First-principles data

Compound & Case & Functional & Remark & Result \\
\hline
amorphous Ga-Zn oxide (Ga:Zn = 2:1) & Ga atom (bonded to 4 O; 3.73 Å from the defect) at an O vacancy (charge 0; the missing O was bonded to 2 Ga and 1 Zn; nearest metals Ga at 1.6 Å, Zn at 1.8 Å, Ga at 2.3 Å, Ga at 2.5 Å and Zn at 3.4 Å) & LAK on r2SCAN geometries & such values missed their lab check; a learned potential made the glass & ⁷¹Ga quadrupolar coupling constant C_Q 19.4 MHz \\
amorphous ternary oxide containing gallium and zinc in a mole ratio of 5 to 1 & Ga atom (bonded to 4 O; 3.85 Å from the defect) at an O vacancy holding two H (charge +2; as one H on metal and a hydroxyl; the missing O was bonded to 2 Ga and 1 Zn; nearest metals Ga at 1.8 Å, Ga at 2.1 Å, Zn at 2.5 Å, Ga at 2.9 Å and Ga at 3.1 Å) & HSE06 on r2SCAN geometries & such values missed their lab check; a learned potential made the glass & ⁷¹Ga quadrupolar coupling constant C_Q 33.6 MHz \\
amorphous In-Ga-Zn-O (In:Ga:Zn = 1:4:1) & Ga atom (bonded to 5 O; 2.38 Å from the defect) (the higher in coupling of 2 such) at interstitial H (charge +1; as a hydroxyl; nearest metals Ga at 2.4 Å, Ga at 2.4 Å, Zn at 2.4 Å, Ga at 2.8 Å and Zn at 3.1 Å) & HSE06 on r2SCAN geometries & such values missed their lab check; a learned potential made the glass & ⁷¹Ga quadrupolar coupling constant C_Q 16.6 MHz \\
amorphous In-Ga oxide (In:Ga = 1:5) & Ga atom (neighbours O at 1.85, 1.85 and 1.85 Å; H at 1.59 Å; nearest metal Ga at 2.96 Å; 1.59 Å from the defect) at interstitial H (charge -1; as H on metal; nearest metals Ga at 1.6 Å, In at 2.3 Å, Ga at 3.0 Å, In at 3.1 Å and Ga at 3.2 Å) & r²SCAN & such values missed their lab check; a learned potential made the glass; usually not the lowest form at this charge & ⁷¹Ga quadrupolar coupling constant C_Q -7.4 MHz; asymmetry parameter η of the electric field gradient tensor 0.75 \\
amorphous Ga-Zn oxide (Ga:Zn = 1:1) & Ga atom (bonded to 4 O; 2.98 Å from the defect) at an O vacancy (charge 0; the missing O was bonded to 2 Ga and 1 Zn; nearest metals Zn at 1.4 Å, Ga at 1.7 Å, Ga at 3.0 Å, Ga at 3.1 Å and Ga at 3.4 Å) & LAK on r2SCAN geometries & such values missed their lab check; a learned potential made the glass; the sign means little, as η is near 1 & ⁷¹Ga quadrupolar coupling constant C_Q 14.2 MHz \\
amorphous Ga$_2$O$_3$ & Ga atom (bonded to 6 O; 3.80 Å from the defect) at an O vacancy holding one H (charge +1; as H on metal; the missing O was bonded to 3 Ga; nearest metals Ga at 2.0 Å, Ga at 2.0 Å, Ga at 2.2 Å, Ga at 3.1 Å and Ga at 3.3 Å) & r²SCAN & such values missed their lab check; a learned potential made the glass; the sign means little, as η is near 1 & ⁷¹Ga quadrupolar coupling constant C_Q 7.5 MHz; asymmetry parameter η of the electric field gradient tensor 0.92 \\
amorphous ternary oxide containing indium and gallium in a mole ratio of 1 to 2 & Ga atom (bonded to 5 O; 3.63 Å from the defect) at an O vacancy holding one H (charge -1; as H on metal; the missing O was bonded to 3 Ga; nearest metals Ga at 2.0 Å, Ga at 2.0 Å, Ga at 2.6 Å, In at 3.2 Å and Ga at 3.3 Å) & HSE06 on r2SCAN geometries & such values missed their lab check; a learned potential made the glass; metals trap two of the electrons, and in HSE06 such forms are almost never as stable as charge +1 & ⁷¹Ga quadrupolar coupling constant C_Q -20.1 MHz \\